Simulation summary

Task: estimate the r2SCAN+U result for the (001) orthorhombic bismuth chromite surface (outermost layer 2 O, subsurface O, from the bulk band edges).
Answer: ionisation energy 4.60 eV

Task: estimate the r2SCAN with HSE06 band edges result for an In-on-S antisite in spinel magnesium thioindate.
Answer: trap level E$_t$ − E$_v$ (+/3+) 2.17 eV, trap depth E$_c$ − E$_t$ (+/3+) 0.58 eV, trap level E$_t$ − E$_v$ (−/+) 2.34 eV, trap depth E$_c$ − E$_t$ (−/+) 0.41 eV, trap level E$_t$ − E$_v$ (2−/−) 2.71 eV and trap depth E$_c$ − E$_t$ (2−/−) 0.04 eV

Task: estimate the HSE06 result for the vanadium self-interstitial in shcherbinaite (divanadium pentoxide) (remark: further charges may be stable).
Answer: spectral width of the emission at T = 300 K (h⁺ capture, initial q = +2) 0.67 eV

Task: estimate the r2SCAN+U result for the (110) Sr$_2$V$_3$O$_8$ surface (C2/m) (outermost layer O, subsurface O and SrV).
Answer: energy of filled surface states above the top of the valence band 0.59 eV and scalar surface stress ½ Tr f (positive if tensile) 0.9 N/m

Task: estimate the r2SCAN with HSE06 band edges result for the Si self-interstitial in high-temperature clinoenstatite (magnesium metasilicate) (remark: further charges may be stable).
Answer: trap level E$_t$ − E$_v$ (3+/4+) 2.33 eV, trap depth E$_c$ − E$_t$ (3+/4+) 4.25 eV, trap level E$_t$ − E$_v$ (2+/3+) 2.40 eV, trap depth E$_c$ − E$_t$ (2+/3+) 4.18 eV, trap level E$_t$ − E$_v$ (0/2+) 4.34 eV and trap depth E$_c$ − E$_t$ (0/2+) 2.24 eV

Task: estimate the CCSD(T) embedded in RPA+ result for Hf$_\text{i}$ migration in zincblende boron monoarsenide (charge state 0) (remark: The region's orbitals weren't clearly set apart from the rest in both structures, so the two regions may not be alike; The program warned of embedding_orbital_count_uncertain; this method missed its lab check).
Answer: migration energy for three-dimensional diffusion 2.28 eV

Q: What does r2SCAN give for the (001) Zr$_4$GeP surface (P4/mcc) (outermost layer a half-occupied layer of GeP, subsurface 4 Zr)?
A: The work function is 4.20 eV.

Task: estimate the r2SCAN+U result for a neutral Zn vacancy defect in ZnV$_3$O$_8$ (Iba2) (Zn-rich).
Answer: formation enthalpy 3.79 eV

Q: What does r2SCAN give for a random substitutional alloy of Sc$_x$Zr$_{1-x}$Au$_3$ (x = 0.25) (Pmmn)?
A: The enthalpy of formation is -0.58 eV per atom.

Task: estimate the HSE06 result for the (010) MgCd$_3$Te$_4$ surface (Amm2) (outermost layer a half-occupied layer of Cd$_2$Te$_2$, subsurface MgCdTe$_2$, from the bulk band edges).
Answer: electron affinity 4.10 eV

Task: estimate the r2SCAN+rVV10 with HSE06 band edges result for Sn on the In site in Zn$_3$In$_2$Se$_6$ (R3) (Wyckoff 3a (0, 0, 0.5), at the chemical potential limit that most favors the defect) (remark: further charges may be stable).
Answer: formation energy in the +1 charge state with the Fermi level at the valence band maximum -0.57 eV and formation energy in the -1 charge state with the Fermi level at the valence band maximum 2.73 eV

Task: estimate the DD-RSH-CAM result for a P vacancy defect in WZ indium monophosphide (remark: further charges may be stable).
Answer: trap level E$_t$ − E$_v$ (+/3+) 0.10 eV, trap depth E$_c$ − E$_t$ (+/3+) 1.44 eV, trap level E$_t$ − E$_v$ (−/+) 1.07 eV and trap depth E$_c$ − E$_t$ (−/+) 0.47 eV

Q: What does r2SCAN+U give for a random substitutional alloy of Ti$_3$VO$_7$ (P1)?
A: The ΔH$_{mix}$ is -37.6 meV atom⁻¹, the Ω (regular solution model) is -0.551 eV per shared site, the total spin moment per atom is 0.27 Bohr magnetons per atom, the ρ is 4.36 g cm⁻³ and the excess volume relative to Vegard's law is 0.1 %.

Q: What does r2SCAN give for a random alloy of IrAl0.75Mg2.25 (P63/mmc)?
A: The ΔH$_{mix}$ is -23.0 meV atom⁻¹, the Ω (regular solution model) is -0.164 eV per shared site, the ρ is 6.33 g cm⁻³ and the excess volume relative to Vegard's law is -0.3 %.

Task: estimate the HSE06 result for a pair made of Mg on the Hf site and Ta on the Hf site in monoclinic hafnium(IV) oxide (remark: shallow levels aren't counted).
Answer: lowest stable q -3 e

Task: estimate the DD-RSH-CAM result for K on the Ba site in Ba$_2$GaNbO$_6$ (Fm$\bar{3}$m).
Answer: trap level E$_t$ − E$_v$ (0/+) 1.00 eV, trap depth E$_c$ − E$_t$ (0/+) 4.83 eV, trap level E$_t$ − E$_v$ (−/0) 1.24 eV and trap depth E$_c$ − E$_t$ (−/0) 4.60 eV

Q: What does r2SCAN with HSE06 band edges give for SrGa2As2O7 (R32) (remark: The perfect crystal gains by a distortion that a defect or a carrier set off in another calculation, so it is probably unstable at 0 K, and these numbers are for the undistorted form)?
A: The p-type doping limit above the VBM is 1.42 eV and the n-type doping limit below the CBM is 1.64 eV.

Q: What does r2SCAN+rVV10 with HSE06 band edges give for a S-on-Cd antisite in Cd$_5$SeS$_4$ (R3m) (Wyckoff 3a (0, 0, 0.8), at the chemical potential limit that most favors the defect) (remark: further charges may be stable)?
A: The defect formation energy at mid-gap is 2.28 eV.

Task: estimate the r2SCAN with HSE06 band edges result for Hf on the Sr site in tausonite (strontium titanium trioxide) (in the growth limit that most favours this defect) (remark: further charges may be stable; The perfect crystal gains by a distortion that a defect or a carrier set off in another calculation, so it is probably unstable at 0 K, and these numbers are for the undistorted form).
Answer: defect formation energy at mid-gap -1.97 eV

Task: estimate the r2SCAN with HSE06 band edges result for vanadium on the Sn site in Ca$_2$PtSnO$_6$ (P2$_1$/c) (in the growth limit that most favours this defect).
Answer: formation energy in the +1 charge state with the Fermi level at the valence band maximum -0.20 eV, formation energy in the 0 charge state with the Fermi level at the valence band maximum 1.19 eV and formation energy in the -1 charge state with the Fermi level at the valence band maximum 3.29 eV

Q: What does r2SCAN+rVV10 give for the (001) surface of BaAg2SnSe4 (I222) (ending in AgSe2 over BaSn)?
A: The outward relaxation of surface Se atoms relative to the slab center is 0.04 Å and the outward relaxation of surface Ag atoms relative to the slab center is -0.23 Å.

Q: What does r2SCAN with HSE06 band edges give for a F vacancy defect in BaSr$_2$GaO$_4$F (I4/mcm)?
A: The spectral width of the emission at T = 300 K (h⁺ capture, initial q = 0) is 0.58 eV.

Task: estimate the HSE06 result for Tm on Th's site in ThNBr (P4/nmm) (remark: 4f levels left out).
Answer: trap level E$_t$ − E$_v$ (−/3+) 0.89 eV and trap depth E$_c$ − E$_t$ (−/3+) 2.74 eV

Task: estimate the r2SCAN result for the (111) surface of Cu7Al (Fm-3m) (ending in Cu3Al over 4 Cu).
Answer: work function 4.82 eV

Q: What does r2SCAN+rVV10 give for Nb$_3$VTe$_8$ (R$\bar{3}$m)?
A: The exfoliation energy (E$_{exf}$) is 22.2 meV/Å^2, the E$_{exf}$ per atom is 87 meV atom⁻¹, the exfoliation energy from a more stable stacking is 22.9 meV/Å^2, the Fermi-level DOS of the isolated layer is 0.32 per eV per atom and the Φ$_{monolayer}$ is 4.85 eV.

Q: What does r2SCAN+rVV10 with HSE06 band edges give for the Te self-interstitial in Cd$_8$Te$_7$Se (F$\bar{4}$3m) (in the growth limit that most favours this defect)?
A: The defect formation energy at mid-gap is 1.53 eV.

As measured, CaHAsO4·H2O (Pbcn) has a density of 3 g/cm³ (haidingerite).
Q: What does r2SCAN+rVV10 give for CaHAsO4·H2O (Pbcn)?
A: The energy above hull (E$_{hull}$) is 5 meV atom⁻¹, the cohesive energy per atom is 4.41 eV per atom and the ρ is 3.08 g cm⁻³.

Task: estimate the r2SCAN+rVV10 result for NiCoP$_2$S$_6$ (C2).
Answer: layer thickness between outermost atomic planes 3.07 Å, layer strain upon isolation from the bulk 0.0 %, interlayer distance in the bulk crystal 6.33 Å and nearest atom-pair distance across the interlayer gap 3.72 Å

Task: estimate the r2SCAN result for the (103) Ba$_3$Sc$_2$O$_6$ surface (I4/mmm) (outermost layer Ba, subsurface 2 O).
Answer: outward relaxation of surface Ba atoms relative to the slab center -0.19 Å

Q: What does r2SCAN with HSE06 band edges give for an O vacancy defect in lead zirconate titanate 50/50 (P4mm) (Wyck. 4d, x/a = 0.26, y/b = 0.26, z/c = 0.35) (remark: further charges may be stable)?
A: The zero-phonon line energy E$_{ZPL}$ for capture of a hole by the defect with charge +1 is 2.92 eV, the lattice relaxation energy for hole capture by the +1 charge state is 0.78 eV, the mean energy of the phonons coupled to hole capture by a centre of charge +1 is 81 meV, the classical activation energy for non-radiative capture of a hole by the defect with charge +1 is 1.45 eV, the emission peak energy for radiative hole capture in charge state +1 is 2.14 eV and the spectral width of the emission at T = 300 K (h⁺ capture, initial q = +1) is 0.62 eV.

Q: What does r2SCAN give for the (101) Sr$_5$InGe$_2$ surface (I4/mcm) (outermost layer a half-occupied layer of In, subsurface Sr)?
A: The surface energy per unit area is 0.72 J/m^2.

Task: estimate the HSE06 result for a random substitutional alloy of (Zn$_x$Mg$_{1-x}$)$_2$PN$_3$ (x = 0.75) (Cmc2$_1$).
Answer: bandgap calculated with spin–orbit coupling (SOC) 4.41 eV, smallest vertical energy gap at the Brillouin-zone points calculated 5.29 eV and calculated bandgap bowing coefficient b 0.34 eV